DFT results

Within r2SCAN, K$_2$MgGeS$_4$ (C2, #5) is found to have a cell volume per atom of 26.3 A^3/atom.

Co$_2$Pd$_2$PtMn$_4$ (C2/m, #12) was studied in PBEsol, where its cell volume per atom equals 13.0 A^3/atom.

Within PET-OMat-S (machine-learned potential), Fe2Pt4Ni3 (C2/m) is found to have a cell volume per atom of 12.9 A^3/atom.

Pt2CuGa (P4/mmm) was studied in OFR2, where its cell volume per atom equals 13.8 A^3/atom.